First-principles data

Formula  Space group  System  Functional  Single-axis r.m.s. vibration amplitude of yttrium at 298 K calculated with the PBEsol functional [Å]
Y2Ru3Ge5  #72  element: Y  PBEsol, harmonic  0.079